PET-OMat-S (machine-learned potential) run on Mg3Y3Cu2Ga [P-62m], (10-10) surface, 19.3 Å film finished: surface energy γ = 1.0 J m⁻²
HSE06 run on CsRbSb2S4 [C2], (100) surface, 15.8 Å film finished: conduction band minimum below the vacuum level = 2.1 eV
r²SCAN+D3(BJ)-ATM run on BeZn3S2Se2 [R3m], (11-20) slab, 5.7 Å thick layer finished: conduction band minimum below the vacuum level = 3.6 eV
rVV10 run on SbAsTe3 [Pnma], freestanding sheet, 1 layer thick finished: cleavage energy = 0.5 J m⁻²
HSE06 run on FeCoGa [I4mm] (remark: doubtful: it includes the strain energy of another functional's geometry) finished: E_form = -0.1 eV/atom
mBEEF run on Y2CuGa [P4/mmm], (110) slab, 9.7 Å thick layer finished: work function φ = 3.5 eV
r2SCAN run on PtPd5 [C2/m], (010) surface, 12.4 Å film finished: work function φ = 4.9 eV
LDA run on CdZn3S2Se2 [Cm], (010) slab, 4.0 Å thick layer finished: conduction band minimum below the vacuum level = 3.4 eV
r2SCAN run on Nb6Cr7 [R-3m], (10-11) slab, 12.5 Å thick layer finished: surface energy γ = 3.0 J m⁻²
r2SCAN run on LaRuGe3 [I4mm], (100) slab, 4.4 Å thick layer finished: average nearest-neighbor distance = 2.592 Å, vertical distance between the film's topmost and bottommost nuclei = 2.519 Å, shortest interatomic distance d_min = 2.444 Å
HSE06 run on MgHg3Te4 [I-42m], phosphorus substitutional on tellurium, 1-in-16 replacement finished: computed widest DOS gap near the Fermi level EF = 0.783 eV, computed energy gap between occupied and unoccupied states = 0.000 eV
rVV10 run on Pb2TiRuO6 [Pm] (remark: doubtful: the cell and its end members may not have kept one structure) finished: ΔE_mix vs. P21/m PbRuO3 and P21/m PbTiO3 = 22.57 meV atom⁻¹
PBEsol run on Mg2MoPd9 [P4/mmm], zinc substitutional on magnesium, 1-in-8 replacement finished: ΔE_sub = 0.6 eV
HSE06 run on t-hafnium oxide, bismuth substitutional on hafnium, 1-in-16 replacement (remark: doubtful: two programs disagree under PBEsol) finished: ΔE_sub = 9.1 eV
LDA run on MgBi2Te4 [R-3m], freestanding sheet, 1 layer thick finished: electron effective mass = 0.09 m_0
HSEsol run on NbIr [Pmma], iron substitutional on niobium (site 2 of 2), 1-in-12 replacement finished: density of states within about 0.4 eV of the Fermi energy = 0.586 states/eV per atom, spin polarization ratio near the Fermi energy = -3.39 %, maximum site-projected spin moment = 3.262 Bohr magnetons
HSEsol run on ScSe2, slab cut parallel to the (001) plane, ~10 Å thick finished: computed direct gap Eg,dir = 1.966 eV
HSE06 run on Au3GeSb [P-1], (010) slab, 18.7 Å thick layer finished: work function φ = 4.7 eV
r2SCAN run on MoCr [Pm-3m], (110) slab, 12.7 Å thick layer finished: density of states within about 0.2 eV of the Fermi energy = 0.795 states/eV per atom
r2SCAN run on La2Pd6P [R-3m], (0001) slab, 5.7 Å thick layer finished: computed energy band gap = 0.0 eV
r2SCAN run on W3Mo8 [C2/m] finished: density of states within about 0.4 eV of the Fermi energy = 0.545 states/eV per atom
HSE06 run on Ti2Ni2Sn [P4_2/mnm], neutral vacancy on the tin sublattice, calculated in a cell of 40 atoms finished: density of states within about 0.4 eV of the Fermi energy = 0.422 states/eV per atom
r2SCAN run on Ga2Al2PAs3 [Cm], neutral vacancy on the aluminum sublattice (next to 2 As and 2 P), calculated in a cell of 32 atoms (remark: doubtful: a missing or small moment may come from starting with too little spin, or none) finished: computed widest DOS gap near the Fermi level EF = 1.417 eV
r2SCAN run on HfPt9Sn2 [P4/mmm], neutral hafnium on the platinum site (site 2 of 4), calculated in a cell of 24 atoms finished: average nearest-neighbor outward relaxation at the defect site = 0.017 Å, largest displacement magnitude among host-lattice atoms = 0.188 Å